DFT results

With PET-OMat-S (machine-learned potential), we obtain for CsK$_2$InCl$_6$ (cesium potassium indium chloride) in No. 146 a lowest zone-centre optic mode frequency (negative when imaginary) of 35.75 cm^-1.

With PET-OMat-S (machine-learned potential), we obtain for intermetallic ScTa$_3$Zr$_2$ in No. 189 a lowest zone-centre optic mode frequency (negative when imaginary) of 42.33 cm^-1.

With LDA, we obtain for Sn$_3$InO (tin indium oxide) in No. 221 (+2% biaxial (001) strain at constant perpendicular cell length) a lowest zone-centre optic mode frequency (negative when imaginary) of -189.7 cm^-1.

With PBEsol, we obtain for Rb2AgAuTe2 in P-6m2 a lowest zone-centre optic mode frequency (negative when imaginary) of 32.24 cm^-1.

With PBEsol, we obtain for KBrF$_2$ in No. 194 (in the RbBrF$_2$ lattice) a lowest zone-centre optic mode frequency (negative when imaginary) of 17.69 cm^-1, an orientationally averaged electronic relative permittivity ε$_r$,∞ of 2.080, a n$_∞$ (orientational average) of 1.442 and a birefringence Δn (n$_e$ − n$_o$) of 0.206.

With PET-MAD-S 1.6+D3(BJ) (machine-learned potential), we obtain for AuPbAs (gold lead arsenide) in No. 160 a lowest zone-centre optic mode frequency (negative when imaginary) of 49.68 cm^-1.

With PBEsol, we obtain for InAl$_2$N$_3$ (indium aluminum nitride) in No. 156 a lowest zone-centre optic mode frequency (negative when imaginary) of 106.0 cm^-1, an average κ$_L$ at room temperature of 79.37 W/m-K, a phonon thermal conductivity κ$_{ph}$ in the plane normal to c at room temperature of 98.03 W/m-K, a lattice thermal conductivity in the c direction at room temperature of 42.05 W/m-K and an average κ$_L$ at room temperature (isotopically pure) of 79.84 W/m-K.

With PBEsol, we obtain for LaMo$_2$Ge$_2$C in No. 123 a lowest zone-centre optic mode frequency (negative when imaginary) of 121.8 cm^-1.

Calculations on VPdGeSi in No. 31 with PBEsol yield a lowest zone-centre optic mode frequency (negative when imaginary) of 101.5 cm^-1.

With rVV10, we obtain for ordered Hf$_{0.75}$Zr$_{0.25}$S$_2$ in No. 164 a lowest zone-centre optic mode frequency (negative when imaginary) of 53.73 cm^-1.

With MACE-MPA-0 (machine-learned potential), we obtain for Zr$_3$SiO in No. 63 a lowest zone-centre optic mode frequency (negative when imaginary) of 103.1 cm^-1.

With r2SCAN, we obtain for RbCuCl$_2$ (rubidium copper chloride) in No. 129 a lowest zone-centre optic mode frequency (negative when imaginary) of 23.59 cm^-1.

Calculations on ordered Sc$_{0.2}$Ga$_{0.8}$N in No. 119 with MACE-MPA-0 (machine-learned potential) yield a lowest zone-centre optic mode frequency (negative when imaginary) of 99.66 cm^-1.

Calculations on intermetallic BaMg$_2$Cu$_2$ in No. 139 (+0.75% [001] uniaxial strain) with r2SCAN yield a lowest zone-centre optic mode frequency (negative when imaginary) of 94.89 cm^-1.

Calculations on LaGaSe$_2$ (lanthanum gallium selenide) in No. 4 with HSE06 yield a lowest zone-centre optic mode frequency (negative when imaginary) of 49.91 cm^-1.

With CHGNet 0.3.0 (machine-learned potential), we obtain for WAs$_2$ (tungsten arsenide) in No. 12 (biaxial ε$_∥$ = -1%, (001) plane) a lowest zone-centre optic mode frequency (negative when imaginary) of 60.56 cm^-1.

With PBEsol, we obtain for Ru$_3$Sb (ruthenium antimonide) in No. 194 a lowest zone-centre optic mode frequency (negative when imaginary) of -80.41 cm^-1.

With MACE-MPA-0 (machine-learned potential), we obtain for LaZnGe3 in I-4m2 (remark: doubtful: it relaxed to a cell whose proportions differ from the given one's by over 8%) a lowest zone-centre optic mode frequency (negative when imaginary) of 39.03 cm^-1.

Calculations on Rb$_2$Pt$_3$Te$_4$ (rubidium platinum telluride) in No. 69 with PET-MAD-S 1.6 (machine-learned potential) yield a lowest zone-centre optic mode frequency (negative when imaginary) of 32.13 cm^-1.

Calculations on Ge3C in P-3m1 with GFN1-xTB (tight binding) yield a lowest zone-centre optic mode frequency (negative when imaginary) of 40.34 cm^-1.

Calculations on intermetallic V$_2$RuNiSn$_2$ in No. 122 with MACE-MPA-0 (machine-learned potential) yield a lowest zone-centre optic mode frequency (negative when imaginary) of 79.37 cm^-1.

With r2SCAN, we obtain for AgZnInS3 in Cm a lowest zone-centre optic mode frequency (negative when imaginary) of 38.93 cm^-1.

Calculations on 3R-NbS2 in R3m (+4.5% shear strain between [11-20] and [0001]) with optB88-vdW yield a lowest zone-centre optic mode frequency (negative when imaginary) of 206.2 cm^-1.

Calculations on B19 WIr (biaxial ε$_∥$ = -0.75%, (010) plane) with SevenNet-0 (machine-learned potential) yield a lowest zone-centre optic mode frequency (negative when imaginary) of 67.15 cm^-1.

Calculations on Lu3HfPd4 in Cm (+1.6% uniaxial strain along [001], other dimensions held) with PBEsol yield a lowest zone-centre optic mode frequency (negative when imaginary) of 26.15 cm^-1.

With HSE06, we obtain for In$_3$PSb$_2$ in No. 156 a lowest zone-centre optic mode frequency (negative when imaginary) of 33.75 cm^-1.

Calculations on ScPt5P in P4/mmm with PBEsol yield a lowest zone-centre optic mode frequency (negative when imaginary) of 78.87 cm^-1, a phonon contribution to the basal-plane electrical resistivity at room temperature of 17.79 μΩ-cm, a c-axis resistivity due to electron-phonon scattering at room temperature of 12.53 μΩ-cm, an electron-phonon interaction constant lambda of 0.161 and an electronic mean free path at room temperature of 29.83 nm.

With PBEsol, we obtain for LaAuTe$_2$ (lanthanum gold telluride) in No. 58 a lowest zone-centre optic mode frequency (negative when imaginary) of -29.22 cm^-1.

With MACE-MPA-0 (machine-learned potential), we obtain for intermetallic HfPd$_5$ in No. 65 (in the TiPd$_5$ lattice) a lowest zone-centre optic mode frequency (negative when imaginary) of 110.5 cm^-1.

Calculations on SrFeCoSi2 in I-4m2 with HISS yield a lowest zone-centre optic mode frequency (negative when imaginary) of 144.5 cm^-1.

Calculations on Ga2Al2N3P in P3m1 (+1.6% biaxial strain in the (0001) plane) with PET-OMat-S (machine-learned potential) yield a lowest zone-centre optic mode frequency (negative when imaginary) of 78.42 cm^-1.

With PBEsol, we obtain for LaZrPO$_6$ in No. 149 a lowest zone-centre optic mode frequency (negative when imaginary) of 65.14 cm^-1, an orientationally averaged electronic relative permittivity ε$_r$,∞ of 4.229, a n$_∞$ (orientational average) of 2.057 and a birefringence Δn (n$_e$ − n$_o$) of -0.123.